{"compound": "Ca5Al2Bi6", "space_group": "Pbam", "method": "r2SCAN", "median-to-maximum ratio of the plasma frequencies along the three principal axes": 0.84, "fraction of incident solar radiation absorbed by a flat surface [%]": 62, "visible light transmission (VLT) at 200 nm film thickness [%]": 0.00, "plasmonic figure of merit −ε′/ε″ at 555 nm": 0.00, "R at 555 nm [%]": 40, "ΔR between polarizations at 555 nm [points]": 5}
{"compound": "Ag2Te3", "space_group": "Fdd2", "method": "r²SCAN+rVV10", "median-to-maximum ratio of the plasma frequencies along the three principal axes": 0.81, "fraction of incident solar radiation absorbed by a flat surface [%]": 43, "visible light transmission (VLT) at 10 nm film thickness [%]": 30, "plasmonic figure of merit −ε′/ε″ at 633 nm": 0.31, "R at 633 nm [%]": 53, "ΔR between polarizations at 633 nm [points]": 40}
{"compound": "Hg2Ge2As3P", "space_group": "C2", "method": "r²SCAN+rVV10", "remark": "only rough, in a semimetal", "median-to-maximum ratio of the plasma frequencies along the three principal axes": 0.63}
{"compound": "Ni7PtSi8", "space_group": "P-1", "method": "r2SCAN", "median-to-maximum ratio of the plasma frequencies along the three principal axes": 0.94, "fraction of incident solar radiation absorbed by a flat surface [%]": 47, "visible light transmission (VLT) at 200 nm film thickness [%]": 0.00, "plasmonic figure of merit −ε′/ε″ at 555 nm": 0.00, "R at 555 nm [%]": 50, "ΔR between polarizations at 555 nm [points]": 6}
{"compound": "Ru2ScTi", "space_group": "Fm-3m", "method": "r2SCAN", "median-to-maximum ratio of the plasma frequencies along the three principal axes": 1, "fraction of incident solar radiation absorbed by a flat surface [%]": 43, "visible light transmission (VLT) at 10 nm film thickness [%]": 18, "plasmonic figure of merit −ε′/ε″ at 633 nm": 0.00, "R at 633 nm [%]": 55, "ΔR between polarizations at 633 nm [points]": 0}
{"compound": "CN3Zr4", "space_group": "R-3m", "method": "r2SCAN", "median-to-maximum ratio of the plasma frequencies along the three principal axes": 1, "fraction of incident solar radiation absorbed by a flat surface [%]": 25, "visible light transmission (VLT) at 10 nm film thickness [%]": 77, "plasmonic figure of merit −ε′/ε″ at 633 nm": 4.76, "R at 633 nm [%]": 88, "ΔR between polarizations at 633 nm [points]": 0}
{"compound": "Ba2O32Ta15", "space_group": "R-3", "method": "r2SCAN", "median-to-maximum ratio of the plasma frequencies along the three principal axes": 1, "fraction of incident solar radiation absorbed by a flat surface [%]": 79, "visible light transmission (VLT) at 10 nm film thickness [%]": 63, "plasmonic figure of merit −ε′/ε″ at 633 nm": 0.00, "R at 633 nm [%]": 24, "ΔR between polarizations at 633 nm [points]": 4}
{"compound": "NSc3Sn", "space_group": "Pm-3m", "method": "r2SCAN", "median-to-maximum ratio of the plasma frequencies along the three principal axes": 1, "fraction of incident solar radiation absorbed by a flat surface [%]": 53, "visible light transmission (VLT) at 200 nm film thickness [%]": 0.00, "plasmonic figure of merit −ε′/ε″ at 555 nm": 0.00, "R at 555 nm [%]": 32, "ΔR between polarizations at 555 nm [points]": 0}
{"compound": "AlB2-type B2V", "space_group": "P6/mmm", "method": "r2SCAN", "median-to-maximum ratio of the plasma frequencies along the three principal axes": 0.85, "fraction of incident solar radiation absorbed by a flat surface [%]": 37, "visible light transmission (VLT) at 10 nm film thickness [%]": 31, "plasmonic figure of merit −ε′/ε″ at 633 nm": 0.51, "R at 633 nm [%]": 60, "ΔR between polarizations at 633 nm [points]": 12}
{"compound": "Mn3As", "space_group": "Cmcm", "method": "r2SCAN", "median-to-maximum ratio of the plasma frequencies along the three principal axes": 0.97, "fraction of incident solar radiation absorbed by a flat surface [%]": 51, "visible light transmission (VLT) at 10 nm film thickness [%]": 27, "plasmonic figure of merit −ε′/ε″ at 250 nm": 0.08, "R at 250 nm [%]": 43, "ΔR between polarizations at 250 nm [points]": 5}
{"compound": "MnMoZr", "space_group": "Imma", "method": "r2SCAN", "median-to-maximum ratio of the plasma frequencies along the three principal axes": 0.92, "fraction of incident solar radiation absorbed by a flat surface [%]": 37, "visible light transmission (VLT) at 200 nm film thickness [%]": 0.00, "plasmonic figure of merit −ε′/ε″ at 555 nm": 0.06, "R at 555 nm [%]": 60, "ΔR between polarizations at 555 nm [points]": 6}
{"compound": "Ti5CoSb2", "space_group": "I4/mcm", "method": "r2SCAN", "median-to-maximum ratio of the plasma frequencies along the three principal axes": 0.72, "fraction of incident solar radiation absorbed by a flat surface [%]": 45, "visible light transmission (VLT) at 10 nm film thickness [%]": 23, "plasmonic figure of merit −ε′/ε″ at 633 nm": 0.00, "R at 633 nm [%]": 53, "ΔR between polarizations at 633 nm [points]": 6}